Compound  Space group  Case  Functional  Remark  Result
ruthenium aluminide (RuAl)  #221  V_Ru–H complex, H coordinated by 1 Ru, vacancy formation energy included, H referenced to gas-phase H<sub>2</sub> and removed Ru to elemental Ru  RPBE on rescaled r2SCAN geometries  not checked against measurements  dissolution energy neglecting zero-point vibrations 1.60 eV; energy of dissolution (r2SCAN ZPVE included) 1.65 eV
layered hexagonal (held flat) GaN with Lu on 16.7% of the cation sites  -  clamped to the wurtzite phase's (0001) plane at +3% biaxial strain, one quasi-random Ga40Lu8N48 cell  PBEsol  not checked against measurements  film energy relative to the wurtzite-type film 296.3 meV per formula unit
wet-etch step in which H<sub>3</sub>PO<sub>4</sub> in water breaks the Al-O bond of the Al<sub>2</sub>O<sub>3</sub> cluster model Al(OH)F(H<sub>2</sub>O)-OAl(OH)<sub>2</sub>(H<sub>2</sub>O)  -  3 additional explicit water molecules, 1 M etchant, pathway in which the metal first binds the incoming group  ωB97M-V/SMD//B3LYP-D4  this method missed its lab check; the metal has fewer neighbors than in many solids, so may react far more easily than its film; the metal may hold too few waters; ωB97M-V's barriers on metals are below measured ones; forms with a further bridge, which can be much lower, were left out  contribution of the gas-phase electronic energy to Δ‡G at T = 25 °C 115.2 kJ/mol; continuum solvation component of the Gibbs free energy barrier at 25 °C -56.5 kJ/mol; ΔZPVE term in ΔG‡ (25 °C) -9.1 kJ/mol; thermal enthalpy contribution to the Gibbs free energy of activation at 25 °C 1.3 kJ/mol; −TΔS contribution to ΔG‡ at 25 °C -4.9 kJ/mol
Al- and Ta-codoped o-Hf<sub>0.5</sub>Zr<sub>0.5</sub>O<sub>2</sub> (Pca2₁), Al at 3.12% and Ta at 3.12% of the cation sublattice  -  zero stress, single Hf<sub>15</sub>Zr<sub>15</sub>AlTaO<sub>64</sub> SQS, homogeneous polarization switching via Pbcm, O ions crossing the cation planes  LDA  the same calculation in r2SCAN+rVV10 missed its lab check; real films switch at far lower fields  intrinsic coercive field for forward switching, from the steepest slope of the energy path 14.7 MV/cm; intrinsic coercive field for backward switching, from the steepest slope of the energy path 14.7 MV/cm
bare Ir(111)  -  C atom (bonded to 3 H and C; C-C 1.52 Å) of intact adsorbed Ru(EtCp)2, coverage 0.98 per nm²  r2SCAN ΔSCF on r2SCAN+rVV10 geometries  not checked against measurements; partly dissociated, with a bond stretched by over 18%; at best metastable, as a reacted form is lower  initial-state part of the C 1s shift (relative to C bonded to 3 H and C in gaseous Ru(EtCp)2, after adding the adsorbate-free surface's work function) 1.52 eV
dissociative (e,2e) reaction of gas-phase CFBr<sub>2</sub>I leading to neutral CFBrI and the Br⁺ ion  -  -  PBE0-D3(BJ)//ωB97X-D3(BJ)  -  thermodynamic threshold (T = 0 K) 14.15 eV
amorphous InGaZnO4 of low density (4.75 g/cm³)  -  O atom (neighbours Ga at 1.84 Å (which has 3 O), Zn at 1.87 Å (4 O), Zn at 1.92 Å (4 O); 2.97 Å from the defect) at an O vacancy holding one H (charge -1; as H on metal; the missing O was bonded to 1 Ga and 3 Zn; nearest metals Ga at 1.7 Å, Zn at 1.8 Å, Zn at 2.1 Å, Ga at 3.7 Å and In at 3.7 Å)  r2SCAN  not checked against measurements; a learned potential made the glass; it may ionize in a larger cell; metals trap two of the electrons, and in HSE06 such forms are almost never as stable as charge +1; without the cell's charged background, about 0.2 eV higher per unit of positive charge; with the core hole its sign may differ  initial-state contribution to the O 1s binding energy shift from the average over O atoms in the defect-free film -0.77 eV; initial-state ΔBE(O 1s) vs. the same atom without the defect -0.60 eV
pristine TiN(100) surface  -  reaction HfCl4 → HfCl3* + Cl* (dissociative adsorption), A = 1.16 nm² per surface cell  r2SCAN+rVV10  its electronic state is in doubt  zero-point vibrational energy (ZPVE) correction to the barrier height, measured from the adsorbed state -0.02 eV; ZPE correction to the transition state energy, referenced to the separated reactants 0.02 eV; zero-point vibrational contribution to the energy of reaction, with the separated reactants as the zero of energy and the product as the final state 0.02 eV
gas-phase reaction BCl2(NHEt) → BCl2 + NHEt  -  -  CCSD(T)//PBE0-D3(BJ)  not checked against measurements  bond strength as the dissociation enthalpy at T = 298 K 545.3 kJ/mol
(101) surface of α-cristobalite SiO<sub>2</sub> with a single-silanol density of 4.9 nm⁻²  -  surface O atom (bonded to Si, and to Zr of the adsorbate; 0.4 Å below the adsorbate-free surface's top heavy atom) beside the adsorbed product of the step O-Zr(C5H5)(NMe2)2* + H2O → O-Zr(C5H5)(NMe2)(OH)* + HNMe2 (earlier: ZrCp(NMe2)3 binds at O-H and loses NMe2 as HNMe2), adsorbed at an areal density of 0.61/nm²  r2SCAN ΔSCF on r2SCAN+rVV10 geometries  its lab check passed, but had no case like this; the product may have lower forms  O 1s core-electron binding energy (CEBE) from the adsorbate-free substrate's vacuum level on a scale anchored to one measured line 536.47 eV; O 1s binding energy shift relative to the substrate peak -1.50 eV; initial-state component of the O 1s binding energy shift with respect to the substrate line -0.70 eV; core-hole screening contribution to the O 1s BE shift relative to the substrate signal -0.80 eV
Al2Ti  Cmmm  0.2 at.% excess Ti, with the a axis shorter than b  r2SCAN + dilute-defect thermodynamics  this method missed its lab check on diffusion in compounds; a lower path may exist; uses lower magnetic states in which it wasn't relaxed  effective diffusion activation energy parallel to b at 300 °C, divacancy mechanism, including formation and migration terms 5.02 eV; apparent activation energy for b-axis diffusion at 300 °C, Ti interstitial mechanism, formation plus migration 5.81 eV
IrAl  Pm-3m  Cl trapped at a vacancy of Al  r2SCAN  not checked against measurements; the real crystal is probably full of vacancies, unlike this ideal one; the small cell strains the interstitial, raising its energy  log₁₀ c<sub>v</sub> for 50% Cl trapping at 100 °C (c<sub>v</sub> in vacancies per host atom) -54.6; log₁₀ c<sub>v</sub> for 50% Cl trapping at 400 °C (c<sub>v</sub> in vacancies per host atom) -30.3; log₁₀ c<sub>v</sub> for 50% Cl trapping at 800 °C (c<sub>v</sub> in vacancies per host atom) -19.1
V_O filled by two H in amorphous In-Ga-Zn-O, In:Ga:Zn = 5:1:6  -  7 electron-trapping sites sampled, Fermi level at the CBM  HISS  a learned potential made the glass; not checked against measurements  fraction of sites where charge state +2 has the lowest formation energy 100 %
Mo(110)-(2×1) with 0.5 ML of O in threefold hollow sites  -  Ta atom (bonded to 5 Cl, and to O of the surface) of intact adsorbed TaCl5, adsorbed at an areal density of 0.89/nm²  RPBE ΔSCF on r2SCAN+rVV10 geometries  its lab check passed, but had no case like this; its calibration, in a metal, may not carry over; at best metastable, as a reacted form is lower; less sure for a transition metal in a compound  Ta 4f7/2 core-level binding energy (CLBE, Fermi-level reference, aligned to one measured peak) 25.01 eV
LaIrIn<sub>2</sub>  #63  DFT-r2SCAN optimised structure, a<sub>0</sub> < c<sub>0</sub> < b<sub>0</sub>  r2SCAN with spin–orbit coupling + Boltzmann transport with a constant mean free path  not checked against measurements  [ρ(B) − ρ(0)]/ρ(0) (orbital, B ⊥ J, mean of three axes, Bλ = 100 T nm) 1.7 %; [ρ(B) − ρ(0)]/ρ(0) (orbital, B ⊥ J, mean of three axes, Bλ = 1000 T nm) 43 %; three-axis-averaged longitudinal orbital magnetoresistance at Bλ = 100 T·nm 0.49 %; three-axis-averaged longitudinal orbital magnetoresistance at Bλ = 1000 T·nm 15 %
Cl substitutional at the S site of freestanding single-layer 1T-HfS<sub>2</sub>  -  -  HSE06  a carrier spreads over the cell; such sites, shapes and spins missed their lab check  total magnetic moment (spin only) in charge state 0 1 μB; distance from Cl to the nearest Hf atom, charge state q = 0 2.71 angstrom; Q<sub>B</sub>(Cl) at q = 0 -0.73 e
glassy Si<sub>2</sub>N<sub>2</sub>O  -  one H2 molecule, most favorable site in one cell, center to nearest glass atom 2.7 Å before insertion, shortest contact after insertion 2.36 Å for H–N, no thermal motion  r2SCAN+rVV10  a learned potential made the glass  maximum guest harmonic frequency in the frozen-host approximation 4330 1/cm; 2nd highest harmonic eigenfrequency of the guest with the glass immobilised 460 1/cm; 3rd highest harmonic vibrational wavenumber of the guest in the rigid glass 380 1/cm; 4th highest harmonic frequency of the guest (host atoms fixed) 330 1/cm; 5th highest harmonic frequency of the guest (host atoms fixed) 310 1/cm; 6th highest harmonic frequency of the guest (host atoms fixed) 160 1/cm
Al  Fm-3m  cleavage through a sheet of Ga on Al sites in the (111) plane, 3.63 Ga per nm² or 1 per 4 primitive cells of the plane, neutral cell, cut between atomic planes 2.30 Å apart, with Ga on the relaxed surface after cleaving  r2SCAN  -  WF (of the face with Ga) 4.1 eV
2×2 Al-adatom reconstruction of clean AlN(0001)  -  reaction SiH4(g) → SiH3* + H* (dissociative adsorption; SiH3 goes to the Al adatom and H to the Al rest atom) at an adatom and the nearest rest atom (bare Al and bare Al), in-plane supercell area of 1.00 nm²  r2SCAN+rVV10  this method missed its lab check on barriers; other bonds change too; the product isn't quite the equation's  reverse barrier (from an intermediate) 1.27 eV
SiCl2SiCl3 adsorbed on Si-terminated tetragonal MoSi2(112)  -  -  optB88-vdW//rev-vdW-DF2  the same calculation in rev-vdW-DF2 missed its lab check  E<sub>f</sub> [HCl(g)/SiH<sub>4</sub>(g)/H<sub>2</sub>(g) reference] -5.61 eV
gaseous NbI4  -  name: niobium tetraiodide  binary-encounter-Bethe (BEB) theory on Hartree-Fock orbitals with an ωB97M-V threshold  not checked against measurements; its ionization threshold is unsure; Hartree-Fock's electronic state may differ from DFT's  ionization rate constant K<sub>iz</sub> for Maxwellian electrons at T<sub>e</sub> = 2 eV 1.2e-15 m³/s; ionization rate constant K<sub>iz</sub> for Maxwellian electrons at T<sub>e</sub> = 3 eV 8.6e-15 m³/s; ionization rate constant K<sub>iz</sub> for Maxwellian electrons at T<sub>e</sub> = 5 eV 4.9e-14 m³/s; ionization rate constant K<sub>iz</sub> for Maxwellian electrons at T<sub>e</sub> = 10 eV 2.1e-13 m³/s
AlH<sub>2</sub>* + CuCl* → AlH<sub>2</sub>Cl* + Cu* on θ-CuAl<sub>2</sub>(001) (Al termination)  -  -  harmonic transition-state theory on RPBE//rev-vdW-DF2  the surface itself rearranges; the saddle is only one stage's, and another may be higher; DFT didn't follow the whole path  base-10 logarithm of the per-site reverse rate constant in s⁻¹ at 300 °C and unit coverages 11.2
cation-deficient wurtzite ZnO with 4.17% of cation sites vacant to compensate Hf on 4.17% of cation sites  -  zero stress, one Zn<sub>44</sub>Hf<sub>2</sub>O<sub>48</sub> special quasirandom structure (SQS)  r2SCAN  not checked against measurements  static dielectric tensor component ε<sub>11</sub> = ε<sub>22</sub> at constant strain (3 ∥ c) 9.07; ε<sub>33</sub>^S (static) 10.94
beta-Si3N4  P63/m  interstitial Fe, charge +1, spin 3/2, about S6 symmetry, nucleus: Si with 4 N at 1.72 to 1.76 Å, 3.47 Å from the atom with the most spin, mean of 6 alike  r2SCAN on HSE06 geometries  -  integrated spin magnetization in the atom's Voronoi volume 0.001 electrons